Calculated properties

We ran r2SCAN+D3(BJ) on Bi4S3Te3 in C2/m and found that its density is 6.958 g/cm³, its mean distance to the nearest neighbour is 2.851 Å, its lattice constant a is 20.91 Å, its lattice constant b is 4.195 Å, its lattice constant c is 7.173 Å and its β of the conventional cell is 93.96 °.
In the lab, Ag2O (P-3m1) shows a = 3.072, c = 4.941 Å (anti-CdI2 type, high-temperature/high-pressure form). In the lab, Ag2O (Pn-3m) shows a density of 7.1 g/cm³ (293 to 298 K). We ran PBE on hexagonal Ag2O and found that its density is 8.741 g/cm³, its mean distance to the nearest neighbour is 2.338 Å, its lattice constant a is 3.195 Å, its lattice constant c is 4.980 Å and its mean distance from the Ag site to its 3 nearest neighbours is 2.338 Å.
We ran rev-vdW-DF2 on WSeTe in P63mc and found that its density is 9.450 g/cm³, its mean distance to the nearest neighbour is 2.616 Å, its lattice constant a is 3.418 Å, its lattice constant c is 13.56 Å and its mean distance from the W site to its 6 nearest neighbours is 2.644 Å.
We ran PBE on CoPtSi4 in R-3m and found that its density is 6.978 g/cm³, its mean distance to the nearest neighbour is 2.344 Å, its lattice constant a is 3.913 Å, its lattice constant c is 39.45 Å and its mean distance from the Pt site to its 8 nearest neighbours is 2.496 Å.
When Al2HgSn in Cm is calculated with PBEsol, the density is 7.410 g/cm³, the mean distance to the nearest neighbour is 2.814 Å, the lattice constant a is 5.607 Å, the lattice constant b is 3.137 Å, the lattice constant c is 9.510 Å and the β of the conventional cell is 90.64 °.
When In3AlP4 in Pmm2 is calculated with PBEsol, the density is 4.282 g/cm³, the mean distance to the nearest neighbour is 2.454 Å, the lattice constant a is 4.082 Å, the lattice constant b is 8.169 Å, the lattice constant c is 5.761 Å and the mean distance from the P site to its 4 nearest neighbours is 2.501 Å.
When Si5Ge3 in P-43m (-0.75% uniaxial strain along [110]) is calculated with PBEsol, the density is 3.540 g/cm³, the mean distance to the nearest neighbour is 2.375 Å, the shortest distance from Ge to its first shell of neighbours is 2.396 Å, the longest distance from Ge to its first shell of neighbours is 2.402 Å and the mean transverse strain is 0.159 %.
When B8N7Sb in Fmm2 is calculated with rev-vdW-DF2, the density is 3.039 g/cm³, the mean distance to the nearest neighbour is 1.524 Å, the lattice constant a is 5.382 Å, the lattice constant b is 13.34 Å, the lattice constant c is 9.323 Å and the mean distance from the Sb site to its 3 nearest neighbours is 1.862 Å.